Simulation summary

* a-In–Ga–Zn–O with cation ratio In:Ga:Zn = 1:2:1, In atom (bonded to 5 O; 3.85 Å from the defect) at an O vacancy holding one H (charge +1; as H on metal; the missing O was bonded to 1 In, 2 Ga and 1 Zn; nearest metals Ga at 1.8 Å, Ga at 2.1 Å, In at 2.2 Å, Zn at 2.4 Å and Zn at 3.6 Å): LAK on r2SCAN geometries (remark: such values missed their lab check, which had only other elements; a learned potential made the glass) ¹¹⁵In nuclear quadrupole coupling constant (C_Q) 240 MHz